Calculations on the complex formed by indium at the gallium position and a nitrogen vacancy in gallium nitride (charge +2, spin 1/2, about Cs symmetry, nucleus: Ga with 3 N at 1.88 Å, 3.38 Å from the atom with the most spin) with HSE yield a CQ(⁶⁹Ga) of 97.4 MHz, a ηQ of 0.01, a local spin population from Voronoi analysis of 0.084 electrons, a l = 0 projected spin population in the atom's PAW sphere of -0.002 electrons, a p-orbital spin population in the atom's PAW sphere of 0.015 electrons and a d-orbital spin population in the atom's PAW sphere of 0.006 electrons.

Calculations on the complex formed by beryllium at the gallium position and hafnium at the gallium position in monoclinic gallium oxide (charge +1, spin 1/2, on the Ga site with 4 O at a mean 1.84 Å and the Ga site with 6 O at a mean 2.00 Å, about C1 symmetry, nucleus: Ga with 6 O at 1.92 to 2.11 Å, 2.11 Å from the atom with the most spin) with PBEsol on HSE06 geometries yield a CQ(⁶⁹Ga) of 17.5 MHz and a local spin population from Voronoi analysis of -0.006 electrons.